Computed values

Within PBE+D3(BJ), In₂AlGaS₆ (P1) (remark: doubtful: it includes the strain energy of another functional's geometry) is found to have an energy of mixing from InGaS3 and InAlS3 in the Cc structure of 0.417 meV/atom.